Calculated properties

Formula & Symmetry & Functional & Remark & Highest-frequency Γ mode without LO–TO splitting [cm-1] \\
\hline
CdRhNiTl & F-43m & PBEsol & without LO-TO splitting & 179 \\